NO₃Br (bromine nitrate) (P2₁) by r²SCAN+D4 => formation energy -0.08 eV per atom